DFT results

With DFT (PBEsol), we obtain for a 2D form of HfSnSe2Te2 (uniaxially strained in-plane by +4%, normal to a shortest lattice vector) an electronic DOS in a window of about ±0.2 eV centered on the Fermi energy of 0.202 states/eV per atom, an E_strained − E_unstrained of 10.87 meV atom⁻¹ and a uniaxial stress (tension positive) of 1.725 N/m. With RPBE, we obtain for the V-Ru-Fe compound V2RuFe (P4/mmm, No. 123) an electronic DOS in a window of about ±0.2 eV centered on the Fermi energy of 1.159 states/eV per atom, a ⟨v_F⟩ of 2.305 10⁵ m/s, a spin polarization near the Fermi level of 40.71 % and a largest atomic spin magnetic moment of 1.439 Bohr magnetons. Calculations on the tantalum tin platinum sulfide TaSnPtS6 (P3m1, No. 156) (under 1 GPa) with DFT (PBEsol) yield an electronic DOS in a window of about ±0.2 eV centered on the Fermi energy of 0.232 states/eV per atom. Calculations on In3O4Br (P4/mmm, No. 123) with PBE+D3(BJ) (remark: doubtful) yield an electronic DOS in a window of about ±0.2 eV centered on the Fermi energy of 0.024 states/eV per atom. With DFT-LDA, we obtain for ZrN (zirconium nitride) (Fm-3m, No. 225) (lattice parameters set to TiN values) an electronic DOS in a window of about ±0.2 eV centered on the Fermi energy of 0.255 states/eV per atom and a ⟨v_F⟩ of 12.33 10⁵ m/s. With PBEsol+D3(BJ), we obtain for the tin zinc telluride SnZnTe2 (R-3m, No. 166) an electronic DOS in a window of about ±0.2 eV centered on the Fermi energy of 0.323 states/eV per atom and a ⟨v_F⟩ of 7.914 10⁵ m/s. With r2SCAN meta-GGA, we obtain for Sc2HfNbAg4 (Pmm2) an electronic DOS in a window of about ±0.2 eV centered on the Fermi energy of 0.957 states/eV per atom. Calculations on Rb2KVF6 (Fm-3m) with DFT (PBEsol) yield an electronic DOS in a window of about ±0.2 eV centered on the Fermi energy of 0.755 states/eV per atom, a spin polarization near the Fermi level of 100 % and a largest atomic spin magnetic moment of 1.801 Bohr magnetons. With DFT (PBE), we obtain for a 2D form of CuO (cupric oxide) (lattice parameters set to SnO values) an electronic DOS in a window of about ±0.2 eV centered on the Fermi energy of 0.471 states/eV per atom. Calculations on CrW2CN2 (Amm2) (+0.5% uniaxial strain along [100]) with DFT (PBEsol) yield an electronic DOS in a window of about ±0.2 eV centered on the Fermi energy of 0.472 states/eV per atom, an E_strained − E_unstrained of 0.626 meV atom⁻¹ and a stress along the uniaxial loading direction (positive for tension) of 4.359 GPa. Calculations on the Sc-Rh compound ScRh5 (P6/mmm, No. 191) with DFT-LDA yield an electronic DOS in a window of about ±0.2 eV centered on the Fermi energy of 1.351 states/eV per atom. With r²SCAN+rVV10, we obtain for LiGaSSe (P3m1, No. 156) ((0001) in-plane biaxial strain of -1%) an electronic DOS in a window of about ±0.2 eV centered on the Fermi energy of 0.182 states/eV per atom. With optB88-vdW, we obtain for the Pd-Pt-Ni compound PdPt2Ni (Pmmm, No. 47) an electronic DOS in a window of about ±0.2 eV centered on the Fermi energy of 1.646 states/eV per atom, a ⟨v_F⟩ of 2.594 10⁵ m/s, a spin polarization near the Fermi level of -30.34 % and a largest atomic spin magnetic moment of 0.733 Bohr magnetons. With DFT (PBE), we obtain for V2CN (P4/mmm, No. 123) (lattice parameters set to Ti2CN values) an electronic DOS in a window of about ±0.2 eV centered on the Fermi energy of 0.806 states/eV per atom, a ⟨v_F⟩ of 3.896 10⁵ m/s, a spin polarization near the Fermi level of 3.13 % and a largest atomic spin magnetic moment of 0.149 Bohr magnetons. Calculations on the Co-Cu compound CoCu (P4/nmm, No. 129) with DFT (PBEsol) yield an electronic DOS in a window of about ±0.2 eV centered on the Fermi energy of 0.895 states/eV per atom, a ⟨v_F⟩ of 3.333 10⁵ m/s, a spin polarization near the Fermi level of -61.19 %, a largest atomic spin magnetic moment of 1.479 Bohr magnetons, a direction-averaged ω_p of 6.322 eV and a ħω_p,ab of 6.595 eV. With rev-vdW-DF2, we obtain for the tin molybdenum selenide SnMoSe4 (P-6m2, No. 187) ((0001)-plane biaxial strain: +2.25%, cell clamped out of plane) an electronic DOS in a window of about ±0.2 eV centered on the Fermi energy of 0.300 states/eV per atom. With RPBE, we obtain for the Ba-Ag-In compound Ba6AgIn (P-6m2, No. 187) (under 1 GPa) an electronic DOS in a window of about ±0.2 eV centered on the Fermi energy of 1.273 states/eV per atom. With DFT-LDA, we obtain for the tantalum tungsten nitride TaWN2 (P4/mmm, No. 123) an electronic DOS in a window of about ±0.2 eV centered on the Fermi energy of 0.543 states/eV per atom. With DFT (PBE), we obtain for In2PBi (P3m1, No. 156) an electronic DOS in a window of about ±0.2 eV centered on the Fermi energy of 0.140 states/eV per atom and a ⟨v_F⟩ of 3.305 10⁵ m/s. With SCAN, we obtain for HfZr3CN3 (P3m1) (+1.5% shear strain between [1-100] and [0001]) an electronic DOS in a window of about ±0.2 eV centered on the Fermi energy of 0.254 states/eV per atom. Calculations on the tantalum molybdenum selenide TaMoSe4 (P-6m2, No. 187) with r²SCAN+rVV10 yield an electronic DOS in a window of about ±0.2 eV centered on the Fermi energy of 0.408 states/eV per atom. With r2SCAN meta-GGA, we obtain for ordered Sn2.5Ge0.5C2 (Imm2, No. 44) an electronic DOS in a window of about ±0.2 eV centered on the Fermi energy of 0.051 states/eV per atom. With DFT (PBEsol), we obtain for WP2 (tungsten diphosphide) (C2/m, No. 12) (uniaxial [001] strain of +3%, laterally clamped) an electronic DOS in a window of about ±0.2 eV centered on the Fermi energy of 0.252 states/eV per atom, an E_strained − E_unstrained of 15.28 meV atom⁻¹ and a stress along the uniaxial loading direction (positive for tension) of 11.02 GPa. With DFT (PBE), we obtain for Mn6PtNiN2 (P4/mmm) an electronic DOS in a window of about ±0.2 eV centered on the Fermi energy of 1.309 states/eV per atom.